formula	space group	system	functional	result	lab value
CsAuSi2Br6	Pa-3	-	r2SCAN meta-GGA	total magnetic moment per atom 0.0 μB/atom	-
Li3N	Pm-3m	temperature: 600, bands: hse06, doping: 21	r²SCAN's bands fitted to HSE06's (with spin-orbit coupling)	Eg used (HSE06+SOC, < 0 for band overlap) 1.67 eV	-
CuY3O6	P-1	-	r²SCAN+U	compression modulus 151 GPa	-
PrNa2AsSe2S2	P21	-	r²SCAN+rVV10	volume 24 A^3/atom	-
Cs3TaO2(O2)2	Fmm2	-	HSE06 hybrid DFT	theoretical smallest direct gap 5.14 eV; theoretical SOC-corrected band gap 5.01 eV; density 5.02 g/cm^3; energy above the convex hull of competing phases 100 meV/atom	-
Cu2CdGeSe2S2	C2	-	HSE06 hybrid DFT	theoretical smallest direct gap 1.27 eV; density 5.11 g/cm^3; energy above the convex hull of competing phases 4 meV/atom	-
Rb3ReO5	P21/c	(101) surface	r2SCAN meta-GGA	surface energy σ 0.2 J/m^2	-
Ga2ZnGeN4	Pmn21	-	HSE06 hybrid DFT	E_f -0.4 eV atom⁻¹	-
(110) 3C-silicon carbide surface	F-43m	-	r2SCAN meta-GGA	surface energy σ 3.2 J/m^2	SiC (hexagonal, P63mc): mean surface energy 3 J/m²
(001) InZnGeN3 surface	C2221	-	r²SCAN+rVV10	surface energy σ 2.2 J/m^2	-
ZrRbCsTe3	P21/c	-	r2SCAN meta-GGA	E_f -1.3 eV atom⁻¹	-
TaB12	Fm-3m	-	r2SCAN meta-GGA	total magnetic moment per atom 0.0 μB/atom	-